DFT results

At the r²SCAN level, In2GaP2As [Cm, no. 8] shows an electron effective mass of 0.07 m_0.